First-principles data

crystal; symmetry; theory; remark; formation energy from the elements [eV/atom]; measured
CuRh2Al; Fm-3m; PET-OMat-S (machine-learned potential); -; -0.5; -
Y2Zr2PbSb; Imma; vdW-DF-C09; doubtful: it includes the strain energy of another functional's geometry; -0.7; -
Ni6In5Sn; R32; DFT-PBEsol; -; -0.1; -
Al3BN2P2; P-4m2; DFT-HSE06; -; -0.8; -
GeTe3; P4/mmm; DFT-HSE06; doubtful: it includes the strain energy of another functional's geometry; 0.1; -
ScTlS2; R-3m; DFT-r2SCAN; -; -1.6; -
ordered Hf0.5Zr0.5GeO4; I-4; DFT-r2SCAN; doubtful: it includes the strain energy of another functional's geometry; -2.9; -
Bi4P2Se3; P-3m1; r2SCAN+D3(BJ); -; -0.2; -
HgHfCl6; R-3; r2SCAN+D3(BJ)-ATM; -; -1.6; -
CdIn4P4S; R3m; WC; -; -0.3; -
SnCd4SeTe4; R3m; vdW-DF3-opt1; doubtful: it includes the strain energy of another functional's geometry; -0.3; -
GaSb3SeTe5; Pm; PET-OMat-S+D3(BJ) (machine-learned potential); -; -0.2; -
Sc3SeS2; Immm; DFT-HSE06; -; -1.9; -
Cs2AuH5; I4mm; PET-OMAD-S (machine-learned potential); -; -0.2; -
nickel disilicide (NiSi2); P4/mmm; OFR2; -; -0.2; NiSi2 (Fm-3m): formation enthalpy -86.5 kJ/mol (298 K)
NaAg4I5; I4/mmm; r2SCAN+D3(BJ)-ATM; doubtful: it includes the strain energy of another functional's geometry; -0.7; -